DFT results

formula & space group & system & functional & remark & surface energy [J/m^2] & experimental value \\
\hline
SiC (silicon carbide) & Pmma, No. 51 & (100) facet, 9.0 Å thick & r2SCAN+rVV10 & doubtful: it includes the strain energy of another functional's geometry & 1.85 & SiC (hexagonal, P63mc): mean surface energy 3 J/m² \\
MgHg$_{2}$(110) slab & I4/mmm, No. 139 & 11.1 Å thick & PET-OMat-S (machine-learned potential) & - & 0.25 & - \\
B$_{2}$NP(11$\bar{2}$0) slab & R3m, No. 160 & 4.4 Å thick & revPBE & doubtful: it includes the strain energy of another functional's geometry & 0.82 & - \\
SnS & Pnma & (010) surface, 6.0 Å film & SevenNet-0 (machine-learned potential) & - & 0.34 & - \\
AgCuAl(100) slab & I4mm, No. 107 & 7.9 Å thick & DFT-r2SCAN & - & 1.44 & - \\
ZrPtSi$_{2}$(100) slab & Pmn2$_{1}$, No. 31 & 8.1 Å thick & DFT (LDA) & doubtful: it includes the strain energy of another functional's geometry & 1.47 & - \\
corundum-type titanium(III) oxide(0001) slab & - & 7.0 Å thick & DFT-r2SCAN & doubtful: it includes the strain energy of another functional's geometry & 1.84 & - \\
ScNbCo$_{2}$Sb$_{2}$(11$\bar{2}$0) slab & R3m, No. 160 & 4.2 Å thick & DFT (LDA) & - & 1.94 & - \\
CdHgZnS$_{3}$(11$\bar{2}$0) slab & P3m1, No. 156 & 8.2 Å thick & revPBE & doubtful: it includes the strain energy of another functional's geometry & 0.16 & - \\
ordered Mg$_{0.25}$Zn$_{0.75}$O(11$\bar{2}$0) slab & P3m1, No. 156 & 8.1 Å thick & DFT-PBE & doubtful: it includes the strain energy of another functional's geometry & 1.21 & - \\
W$_{2}$MoSi$_{6}$(100) slab & C2/m, No. 12 & 5.9 Å thick & DFT-PBEsol & - & 2.74 & - \\
HfSiO4 & I41/amd & (110) surface, 7.0 Å film & DFT-PBE & doubtful: it includes the strain energy of another functional's geometry & 1.21 & - \\
SnGeO4 & Cmmm & (100) surface, 16.3 Å film & rigid-ion Morse (force field) & - & 2.12 & - \\
LaNi$_{2}$Ge$_{2}$(100) slab & I4/mmm, No. 139 & 4.2 Å thick & DFT-r2SCAN & - & 1.33 & - \\
RuPdSi4 & R-3m & (11-20) surface, 6.0 Å film & PET-OMat-S (machine-learned potential) & - & 1.14 & - \\
dhcp cobalt(0001) slab & - & 6.0 Å thick & AM05 & doubtful: it includes the strain energy of another functional's geometry & 2.89 & Co (Fm-3m): mean surface energy 2.282 J/m² (high temperature, near melting point) \\
wurtzite ZnS & P63mc & (10-10) surface, 13.3 Å film & DFT-r2SCAN & doubtful: it includes the strain energy of another functional's geometry & 0.49 & - \\
TaSiC2 & P63mc & (11-20) surface, 8.0 Å film & DFT-PBE & - & 1.79 & - \\
ScZn$_{3}$(0001) slab & P6$_{3}$/mmc, No. 194 & 4.4 Å thick & DFT-PBE & - & 1.08 & - \\
O3-NaScO2 & R-3m & (11-20) surface, 6.3 Å film & PET-OMat-S (machine-learned potential) & - & 1.32 & - \\
Cd$_{5}$MgS$_{5}$Se(10$\bar{1}$0) slab & P31m, No. 157 & 18.6 Å thick & DFT-r2SCAN & - & 0.43 & - \\
LaMnSi(100) slab & P4/nmm, No. 129 & 8.0 Å thick & rVV10 & doubtful: it includes the strain energy of another functional's geometry & 1.32 & - \\
ScIn$_{2}$GaN$_{4}$(11$\bar{2}$0) slab & R$\bar{3}$m, No. 166 & 4.8 Å thick & DFT-PBEsol & - & 2.08 & - \\
ZrMoP$_{2}$(010) slab & Imm2, No. 44 & 3.4 Å thick & PET-OMat-S (machine-learned potential) & - & 1.85 & - \\
Ga$_{3}$PAs$_{2}$(010) slab & Imm2, No. 44 & 18.0 Å thick & DFT (LDA) & doubtful: it includes the strain energy of another functional's geometry & 0.80 & - \\
Pt2CuZn & Fm-3m & (110) surface, 6.4 Å film & DFT-PBEsol & - & 1.80 & - \\
CoNiGeSi(100) slab & P2$_{1}$, No. 4 & 9.1 Å thick & DFT-PBE & - & 0.86 & - \\
TiNbO$_{4}$(001) slab & P2$_{1}$/c, No. 14 & 7.6 Å thick & DFT-PBE & - & 1.10 & - \\
TiTaSi2 & R-3m & (11-20) surface, 7.2 Å film & PET-OMat-S (machine-learned potential) & - & 1.76 & - \\
RuO2 & Pa-3 & (001) surface, 9.6 Å film & PET-OMat-S (machine-learned potential) & - & 1.45 & - \\
anti-CdI2-type dititanium oxide(11$\bar{2}$0) slab & P$\bar{3}$m1, No. 164 & 8.9 Å thick & DFT-PBE & - & 2.13 & - \\
RuNiSi2 & P21 & (001) surface, 4.6 Å film & DFT-PBEsol & - & 2.09 & - \\